Crystal & Case & Method & Remark & Result \\
\hline
underdense amorphous InGaZnO₄ of density 5.24 g/cm³ & O atom (bonded to 3 In and 1 Zn; 3.53 Å from the defect) at an O vacancy holding two H (charge 0; as two H on metals; the missing O was bonded to 1 In, 1 Ga and 1 Zn; nearest metals Ga at 1.7 Å, Zn at 2.0 Å, In at 2.6 Å, Zn at 3.0 Å and In at 3.6 Å) & HSE06 on r2SCAN geometries & such values missed their lab check; a learned potential made the glass; includes a lasting rearrangement of the glass & ¹⁷O quadrupole coupling C_Q (eQV_zz/h) -2.46 MHz \\
HfO₂/SiO₂/(110) Si heterostructure & Hf atom (bonded to 7 O at 2.04 to 2.67 Å; 3.4 Å from the defect's centre; 2.3 Å into the amorphous HfO2 from the SiO2/HfO2 interface nearest the channel's upper face) at an O vacancy (charge +2; 3.5 Å into the amorphous HfO2 from the SiO2/HfO2 interface nearest the channel's upper face) in a stack & r2SCAN ΔSCF on HSE06 geometries & atoms' shifts narrowly missed their lab check; one small model of the interface; includes a wider rearrangement of the stack; atoms move off their sites; the defect has rebonded away from its first site; without the defect, a final state kept from drawing electrons into an empty level; a final state kept from drawing electrons into an empty level; the frozen core made Hf's shifts 21% too large in test molecules & XPS binding-energy shift of Hf 4f from the same atom's defect-free value 0.72 eV \\
Ge–Si bond cleavage in Ge(OH)₃-SiH₃ (a cluster model of SiGe) by HF together with H₃O⁺ in aqueous solution & 3 additional explicit water molecules, 1 M preassociated etchant, associative pathway & ωB97M-V/SMD//B3LYP-D4 & this method missed its lab check & reactant complex (RC) electronic energy relative to infinitely separated reactants -55.2 kJ/mol; electronic energy change from the isolated reactants to the first TS (germanium–fluorine bond formation and 2 hydrogen transfers) -27.1 kJ/mol; electronic energy change on forming the intermediate adduct from the isolated reactants -65.6 kJ/mol; electronic energy of transition state 2, where the germanium–silicon bond breaks and 3 hydrogen transfers occur, relative to infinitely separated reactants 134.3 kJ/mol; relative electronic energy of the product complex (separated reactants set to zero) -59.9 kJ/mol \\
adsorbate-free (-111) face of monoclinic-phase HfO₂ & band of the symmetric Hf-O stretch of O bonded to two Hf (one mode per cell) at the reacting site after the step HfCl3* → HfCl2* + Cl* (earlier: HfCl4 dissociates at its bond to Cl), 1.3 nm² supercell & rev-vdW-DF2 & such values missed their lab check in r2SCAN+rVV10; the product may have lower forms & harmonic vibrational frequency 481 1/cm \\
[ReO₃(C₂H₄O₂)(OH)] (solvent: water) & trigonal bipyramidal, singlet, ligand bound by 1 carboxyl O, protonated at carboxyl O; ligand, in any protonation state: acetate & ωB97M-V/SMD//B3LYP-D4 with 12 explicit outer waters & - & net IAO charge on the outer-sphere waters 0.18 e \\
α-cristobalite SiO₂(101) surface with 4.9 single silanol groups per nm² & gain peak (mostly the O-H stretch of OH bonded to Si) in the infrared difference spectrum (after less before, reacting groups only, field normal to the surface, 20 cm-1 line width) of the step Y-O-H* + HfCl4 → Y-O-HfCl3* + HCl (earlier: YCp3 binds at O-H and loses Cp as CpH, then H2O replaces the grafted group's Cp with OH, releasing CpH (twice)), 1.6 nm² supercell & r2SCAN+rVV10 & such values missed their lab check in r2SCAN+rVV10; one OH had gained or lost an atom beforehand, which the equation doesn't show; noisy force constants; the product may have lower forms & harmonic vibrational frequency 3851 1/cm \\
Ni/Si-terminated NiSi(010) with one Si atom 1.6 Å below the surface replaced by Sc & lattice parameters b < a < c & rev-vdW-DF2 & this method missed its lab check on pure metals & substitutional energy of Sc at the Si site (μ_Sc and μ_Si from the pure solids) -0.01 eV; segregation energy E_seg with respect to the same type of site at a depth of 5.0 Å (negative if this site is favoured) -0.30 eV \\
amorphous In-Ga-O with In:Ga = 3:1 & In atom (bonded to 6 O; 2.51 Å from the defect) at interstitial H (charge -1; as a hydroxyl; nearest metals In at 2.5 Å, In at 2.5 Å, In at 2.6 Å, In at 2.8 Å and In at 3.2 Å) & DFT (r2SCAN) & such values missed their lab check, which had only other elements; a learned potential made the glass; metals trap two of the electrons, and in HSE06 such forms are almost never as stable as charge +1; includes a lasting rearrangement of the glass & C_Q(¹¹⁵In) 158 MHz; electric field gradient asymmetry parameter 0.63 \\
GeSe in non-crystalline form & reaction Ge-Ge + H2O → Ge-OH + H-Ge of one molecule with one Ge-Ge bond, for one 2.56 Å bond taken as typical, between an attacked Ge with 1 Se and 2 Ge nearest neighbours and a leaving Ge with 1 Se and 3 Ge at 98°, 128° and 132° to the bond & PBE0-D3(BJ) on r2SCAN+rVV10 geometries & a learned potential made the glass & computed electronic gap of the cell at k = 0 before the gas molecule enters 1.92 eV; computed cell bandgap at the Γ point with the molecule adjacent, prior to reaction 1.77 eV \\
H-terminated Si(111) (one H per surface Si) after addition of 3.5 HCl per nm² & recoil ejection of Cl from the surface, kick along the outward normal to the Cl atom, which has 1 Cl-Si bond to the surface and is outermost, 1.15 nm² cell at 0 K, one trajectory after a recoil of 4.271 eV, the departing fragment being the kicked atoms with any ligands that hung on them, less any that have broken away & r2SCAN molecular dynamics & - & sphere-projected magnetic moment of the leaving fragment at 10.65 fs 0.00 μ_B; sphere-projected magnetic moment of the leaving fragment at 23.34 fs 0.00 μ_B; sphere-projected magnetic moment of the leaving fragment at 38.74 fs 0.00 μ_B; sphere-projected magnetic moment of the leaving fragment at 71.74 fs 0.00 μ_B; sphere-projected magnetic moment of the leaving fragment at 124.54 fs 0.08 μ_B; sphere-projected magnetic moment of the leaving fragment at 210.34 fs 0.08 μ_B \\
MgZnO₂ (Pmc2₁) with 1.56% F on the O site, 6.6×10²⁰ F atoms/cm³ & ordered alloy, periodic array of neutral dopants, site beside 2 Mg and 2 Zn, at the undoped r2SCAN lattice, site symmetry m, no spin-orbit coupling & TASK on r2SCAN geometries & the same calculation in HSE06 missed its lab check; another form is close in energy, and other methods may prefer it & electron optical effective mass along a from the rigid bands of the pristine host at equal carrier density 0.446 m₀; optical mass for E ∥ b in the rigid-band model of the undoped crystal at matched electron density 0.473 m₀; Drude effective mass in the c direction of the dopant-free host with the same number of electrons in rigid bands 0.458 m₀ \\
bare Ir(111) & Cl atom (bonded to Si, and to Ir of the surface) of intact adsorbed SiMe2Cl2, coverage 0.98 per nm² & RPBE ΔSCF on r2SCAN+rVV10 geometries & its lab check passed, but had no case like this; at best metastable, as a reacted form is lower & binding energy of the Cl 2p3/2 photoemission line (zero at the Fermi level, calibrated using one measured line) 199.33 eV \\